We ran PBEsol on Fr2TlInCl6 in Fm-3m and found that its electron band mass is 0.36 m_0.
We ran AM05 on Mg2CdS2Se in Cmc21 and found that its electron band mass is 0.22 m_0.
We ran LDA on MgPbSe2 in Pmn21 and found that its electron band mass is 0.39 m_0.
When La2Bi2O4SeS in Pm is calculated with r2SCAN+D4, the electron band mass is 0.93 m_0.
When Pb2CdSTe2 in P-3m1 is calculated with EV93, the electron band mass is 0.22 m_0.
We ran HLE17 on MgCd3Te3Se in R3m and found that its electron band mass is 0.16 m_0.
When SrCO3 in R3m is calculated with revTPSS, the electron band mass is 0.79 m_0.
We ran WC on LiCaYF6 in P3 and found that its electron band mass is 0.71 m_0.